DFT results

[r2SCAN] Cd2SSe in P-4m2, #115, +4.5% (110) biaxial strain: strain component in the direction normal to (110) = -7.094 %
[r2SCAN] zircon (ZrSiO4), +1% (110) biaxial strain: strain component in the direction normal to (110) = -1.187 %
[r2SCAN] Ruddlesden–Popper Sr4Ti3O10, -0.8% (110) biaxial strain: strain component in the direction normal to (110) = 0.494 %
[r2SCAN] phi-AgIn2 in I4/mcm, #140, -3% (110) biaxial strain: strain component in the direction normal to (110) = 4.303 %
[r2SCAN] Ge2Si in I4_1/amd, #141, +1% (110) biaxial strain: strain component in the direction normal to (110) = -0.698 %
[HSE06] HgPbSe2 in P-4m2, #115, +1% (110) biaxial strain: strain component in the direction normal to (110) = -1.694 %
[r2SCAN] Sn3Ge5 in P-4m2, +1.5% biaxial strain in the (110) plane: strain component in the direction normal to (110) = -1.236 %
[r2SCAN] Pt2Pd3 in I4/mmm, #139, +1% (110) biaxial strain: strain component in the direction normal to (110) = -1.503 %
[r2SCAN] BaCaMg in I4mm, #107, +2% (110) biaxial strain: strain component in the direction normal to (110) = -0.796 %
[r2SCAN] HfV3P2 in I4mm, -1.5% biaxial strain in the (110) plane: strain component in the direction normal to (110) = 0.726 %
[r2SCAN] Ag5BrI4 in I4/mmm, -1% biaxial strain in the (110) plane: strain component in the direction normal to (110) = 1.070 %
[r2SCAN] Co2HfSi2 in I4/mmm, #139, -2% (110) biaxial strain: strain component in the direction normal to (110) = 1.294 %
[r2SCAN] stannite-type Cu2ZnSnSe4, +1% (110) biaxial strain: strain component in the direction normal to (110) = -0.777 %
[r2SCAN] La2PdZnAs2O2 in P-4m2, +2.4% biaxial strain in the (110) plane: strain component in the direction normal to (110) = -1.886 %
[r2SCAN] MnRh2Al3 in P4/mmm, #123, +1% (110) biaxial strain: strain component in the direction normal to (110) = -0.624 %